Simulation summary

Compound  Case  Functional  Remark  Result
thermal ALD of Ir on Ir(111) using sequential pulses of Ir(Me-amd)(CO)2, O2 and H2  doses: 10 Pa for 2 s then 100 Pa for 10 s then 100 Pa for 10 s, with 5 s purges, Me-amd: N,N'-dimethylacetamidinate  a mean-field microkinetic model on rev-vdW-DF2 (worse than guessing on published processes)  this model missed its lab check; the model has no sink for the precursor's carbon, so any that stays limits growth; by-products leave only because the model's crowding weakens their binding; self-limited growth  net Ir GPC at 200 °C 1.9 atoms/nm²; net Ir GPC at 300 °C 18 atoms/nm²
IrSi thermal ALD (IrH(PF3)4 → Si2Cl6 → H2 pulse sequence) on IrSi(011) (Si-terminated, b < a < c)  doses: 10 Pa for 2 s then 100 Pa for 10 s then 100 Pa for 10 s, with 5 s purges  a mean-field microkinetic model on rev-vdW-DF2 (worse than guessing on published processes)  this model missed its lab check; growth from the precursor alone may be false; some by-products' volatility is assumed; saturation is unsure, as dense layers rebuild the surface; no growth of IrSi, with solid IrP2 favoured; that may be false, as this functional puts deposition too far uphill  net Ir GPC at 100 °C 0.00 atoms/nm²; net Si GPC at 100 °C 0.00 atoms/nm²; net Ir GPC at 200 °C 0.00 atoms/nm²; net Si GPC at 200 °C 0.00 atoms/nm²